## α-quartz silicon(IV) oxide (P3₂21), S–N defect pair (SO–NO), most stable geometry for each charge state
DD-r2SCAN results
remark: not checked against measurements
defect relaxation volume for q = 0: 22.4 Å^3

## amorphous indium gallium zinc oxide with an atomic ratio of In:Ga:Zn = 1:4:1, O atom (bonded to 3 Ga; 3.34 Å from the defect) at interstitial H (charge +1; as a hydroxyl; nearest metals Ga at 2.3 Å, Ga at 2.4 Å, Ga at 2.7 Å, Ga at 3.0 Å and Ga at 3.0 Å)
LAK on r2SCAN geometries results
remark: such values missed their lab check; a learned potential made the glass
C_Q (e²qQ/h) of ¹⁷O: 4.67 MHz

## Al₈SbAs₇ (F-43m), Ir atom occupying an Al lattice site (IrAl), ordered alloy, 16e site, first shell of 3 As and 1 Sb atoms, mean neighbour distance 2.49 Å
HSE06 results
remark: spin-orbit coupling matters here, and is left out; less sure for a partly filled d or f shell
trap level E_t − E_v (+/0): 0.62 eV
trap depth E_c − E_t (+/0): 1.05 eV
trap level E_t − E_v (0/-): 1.28 eV
trap depth E_c − E_t (0/-): 0.39 eV

## A-type lanthanum sesquioxide, H–Al defect pair (Hᵢ–Al_La), charge -1, atom: O with 1 Al at 1.79 Å and 3 La at 2.54 to 2.65 Å, 1.8 Å from the defect
PBEsol ΔSCF on r2SCAN geometries results
remark: such values missed their lab check
O 1s core-level shift relative to the same site in the perfect crystal: 0.30 eV
O 1s core-level binding energy shift relative to the average over O sites in the perfect crystal: 0.43 eV

## vanadium trialuminide (I4/mmm), anti-site disordering, D0₂₂ structure, antisite disorder with LRO S = 0.00 (1 ordered, 0 random), initial magnetic moments parallel
r2SCAN on PBEsol geometries results
remark: some moments ended antiparallel, which may not be the lowest order; a cell changed shape, which a film might not allow; this functional tends to overestimate metals' moments
mean absolute local magnetic moment: 0.11 Bohr magnetons
maximum magnitude of the on-site magnetic moment: 1.46 Bohr magnetons

## nickel adatom defect on an unsupported 2H-WS₂ monolayer with 4% in-plane biaxial tensile strain
r2SCAN+rVV10 results
remark: not checked against measurements
binding energy of the free neutral atom to the sheet (positive if bound): 3.14 eV

## buckled-dimer Si₀.₅Ge₀.₅(100)p(2×2) surface without adsorbates, F atom (bonded to C; one of 6 alike) of intact adsorbed hexafluoroacetylacetone (enol), coverage 0.82 × 10¹⁴ cm⁻²
PBEsol ΔSCF on r2SCAN+rVV10 geometries results
remark: not checked against measurements; one random arrangement of the alloy
F 1s binding energy shift with respect to F bonded to C in Hhfac vapor, average of 6 like atoms: -1.59 eV

## N vacancy near the interface of SiO2 on Si3N4 (model 2), d = 4.9 Å from interface 2 into a-Si₃N₄, local coordination 3 × Si
HSE06 results
remark: one site in one model; the carrier is trapped on other atoms nearby; its rebonding leaves an atom further out short of a bond; this method missed its lab check
isotropic 29Si hyperfine splitting constant of the atom bearing the most spin density, in the +2 charge state: -750.0 MHz

## Mg3CdTe4 (P-43m), Bi on Mg's site, an ordered alloy
DD-RSH-CAM results
remark: a charge may not be stable
max. stable charge state q: 2 e

## clean GaP(001)-2×4 with heterodimers, reaction AsH2C(CH3)3(g) → AsHC(CH3)3* + H* (dissociative adsorption; AsHC(CH3)3 goes to the Ga atom and H to the P atom) at the two atoms of one dimer (bare Ga and bare P), computational cell spanning 2.36 nm^2
transition-state theory on r2SCAN+rVV10 results
remark: this method missed its lab check on barriers
log10 of the rate constant (s⁻¹) for reaction from the adsorbed state at 400 °C: 6.9
log10 of the rate constant (s⁻¹) for reaction from the adsorbed state at 550 °C: 8.0
log10 of the rate constant (s⁻¹) for reaction from the adsorbed state at 700 °C: 8.8

## the reactant complex of the gas-phase oxygen transfer RhCl(PF3)2 + N2O → RhOCl(PF3)2 + N2, singlet
PW6B95-D3(BJ)//ωB97X-D3(BJ) results
remark: not checked against measurements
enthalpy change from the free reactants at 298 K: -47.6 kJ/mol

## 2H-aluminium nitride, interstitial Cr (Crᵢ), orientation-averaged, defect charge +3, spin moment 3 μ_B, neglecting scattering by free electrons and holes
PBEsol (partly with r2SCAN force constants) + T-matrix and Boltzmann transport results
remark: the same calculation in r2SCAN missed its lab check on dopants that give free carriers; the defect's scattering is probably a little low; leaves out scattering by the defect's spin or reorientation
κ_ph (T = 300 K, n_def = 1 × 10¹⁷ cm⁻³): 312 W m⁻¹ K⁻¹
lattice thermal conductivity κ_L (300 K, 1e18 defects/cm³): 304 W m⁻¹ K⁻¹
κ_ph (T = 300 K, n_def = 1 × 10¹⁹ cm⁻³): 253 W m⁻¹ K⁻¹
lattice thermal conductivity at 300 K for a defect concentration of 1 × 10²⁰ cm⁻³: 125 W m⁻¹ K⁻¹
phononic thermal conductivity at 300 K with 1 × 10²¹ defects per cubic centimetre: 41.4 W m⁻¹ K⁻¹

## Zr-doped PbTiO₃ perovskite (4 Zr replacing Ti per 8 f.u.), Cc (No. 9), one stress-free SQS cell, pseudocubic setting with a ≤ b ≤ c
PBEsol results
remark: the same calculation in PBEsol on the r2SCAN+rVV10 structure missed its lab check
electronic dielectric constant along a: 6.82
ε^∞_bb: 6.71
electronic (ion-clamped) permittivity along c: 6.71

## AlSb (110) surface, otherwise clean, reaction H* + H* → H2(g) (recombinative desorption) at two bonded surface atoms (Al-H and Sb-H), 1.61 nm² simulation cell
transition-state theory on RPBE//r2SCAN+rVV10 results
remark: r2SCAN+rVV10 missed its lab check on barriers
common logarithm of the reaction rate constant over the barrier (s⁻¹) at T = 400 °C: 6.6
common logarithm of the reaction rate constant over the barrier (s⁻¹) at T = 550 °C: 7.8
common logarithm of the reaction rate constant over the barrier (s⁻¹) at T = 700 °C: 8.6

## Ti(0001) with 3.4×10¹⁴ Br/cm² on its terrace, etch step *TiBr2 + *Br → TiBr3(g) (the Ti is an adatom, and takes Br from the terrace), in-plane supercell area: 1.19 nm2
RPBE//r2SCAN+rVV10 results
remark: not checked against measurements; a higher saddle may lie on the way; its electronic state is in doubt; r2SCAN+rVV10's magnetism here may be an artefact; the open-shell product is less sure
overall barrier height with desorption, max(E_j − E_i) for state j after state i: 3.47 eV

## bixbyite In2O3 (Ia-3), N on O's site, charge +3, C1 symmetry, local vibrational mode: the only one, mainly a stretch of O-N
PBEsol at r2SCAN's lattice results
remark: its lab check passed, but had no case like this
harmonic frequency ω: 1342 1/cm

## alpha-aluminum(III) oxide (R-3c), Mn atom occupying an Al lattice site (MnAl), charge state -1, total spin 5/2, approximate point group C3
PBEsol on HSE06 geometries results
summed spin population Σρ(Al): 0.04 electrons
summed spin population Σρ(Mn): 4.44 electrons
summed spin population Σρ(O): 0.52 electrons

## interfacial diffusion of Pd along the Ti-terminated Rh(111)–TiN(111) coincidence boundary, coincidence-site match of 16:13 surface cells, θ = 13.9°, TiN strain -0.4%, -0.4%
r²SCAN results
remark: this method missed its lab check; an idealized interface; metastable, as the host can rebuild around the defect
solute segregation energy from the preferred site in bulk rhodium (negative for binding): -0.17 eV

## HfO₂(-111) (monoclinic, fluorinated, F coverage 18.3 nm⁻²), O atom (bonded to C and Si; one of 2 alike) of intact adsorbed Si(OEt)4, coverage 0.76 × 10¹⁴ cm⁻²
r2SCAN ΔSCF on r2SCAN+rVV10 geometries results
remark: its lab check passed, but had no case like this; the surface is metastable, as it has a lower form; a bond of the surface opens
E_B(O 1s) (adsorbate-free surface E_vac = 0, calibrated to one experimental line): 539.18 eV
O 1s CLS relative to the substrate component: 1.34 eV
O 1s XPS shift due to initial-state effects, measured from the substrate's own peak: -0.14 eV
O 1s final-state shift vs. the substrate line: 1.48 eV

## 4H-carborundum, Mg–B defect pair (MgSi–BSi), both on k sites of Si, spin moment 3 μB in charge state 0 and 2 μB in charge state -1, metastable in charge state -1
r²SCAN results
remark: the spin is unsure; such barriers missed their lab check, and real ones can be far lower
E_b (Marcus), hole capture, q = -1: 0.05 eV

## amorphous In-Ga-O with In:Ga = 1:5, O atom (bonded to 3 Ga; 2.83 Å from the defect) at interstitial H (charge -1; as a hydroxyl; nearest metals Ga at 2.2 Å, Ga at 2.3 Å, In at 2.7 Å, Ga at 3.3 Å and Ga at 3.6 Å)
r²SCAN results
remark: such values missed their lab check; a learned potential made the glass; the structure isn't a minimum in HSE06; it may ionize in a larger cell; metals trap two of the electrons, and in HSE06 such forms are almost never as stable as charge +1
C_Q (e²qQ/h) of ¹⁷O: 6.22 MHz
quadrupolar asymmetry: 0.19

## the reaction HCl* → Cl* + H* on Si-terminated TaSi2(10-12) precovered with 5.2 Cl per nm², 1.53 nm² cell
harmonic transition-state theory on r2SCAN+rVV10//rev-vdW-DF2 results
remark: the same calculation in rev-vdW-DF2 missed its lab check on clean surfaces' barriers
log10 k_f(200 °C) in s⁻¹: 9.8
log10 k_f(300 °C) in s⁻¹: 10.2
log10 k_f(400 °C) in s⁻¹: 10.5
log10 of the backward rate constant in site⁻¹ s⁻¹ at 300 °C and unit coverages: -0.1

## diamond cubic elemental silicon (Fd-3m), F–C defect pair (Fᵢ–C_Si), net spin moment: 1 μB for charge 0, 0 μB for charge -1, metastable defect configuration for charge -1
HISS + one-dimensional multiphonon theory with HSE06 coupling results
remark: one charge is never the lowest (negative U); one charge would lose its carrier to a band; such values missed their lab check badly, and real capture can be far faster
σ_n (direct multiphonon, 300 K, q = 0): 3.1e-17 cm²

## amorphous Ga-Zn-O with Ga:Zn = 5:1, Ga atom (with a share of the trapped electrons; neighbours O at 1.87, 1.88 and 1.90 Å; nearest metal Ga at 2.46 Å; 1.63 Å from the defect) at an O vacancy (charge 0; the missing O was bonded to 3 Ga; nearest metals Ga at 1.5 Å, Ga at 1.6 Å, Ga at 2.1 Å, Ga at 3.6 Å and Ga at 3.7 Å)
HSE06 on r2SCAN geometries results
remark: such values missed their lab check; a learned potential made the glass
⁷¹Ga quadrupolar coupling constant C_Q: 23.3 MHz
quadrupolar asymmetry: 0.78